Calculated properties

Compound, Symmetry, Functional, Remark, Formation energy per atom [eV/atom]
Ba₃IrO₆, C2/m, optB86b-vdW, not the ground state; doubtful: it includes the strain energy of another functional's geometry, -2.24
BaMgAs₂, P-6m2, MS2, doubtful: it includes the strain energy of another functional's geometry, -0.77
MgAs₂, Pna2₁, DFT (r2SCAN), -, -0.40
full-Heusler Sr₂AuBi, -, PBEsol+D3, -, -0.89
HfTiAg, P4/nmm, optB88-vdW, -, -0.07
In₂Ga₂Al₃Sb₇, R3m, PET-OMat-S (machine-learned potential), -, -0.12
ordered Ba₀.₅Sr₀.₅PtGa, P-3m1, DFT (r2SCAN), -, -0.87
Pt4Zn3Al, I4/mmm, DFT (LDA), -, -0.71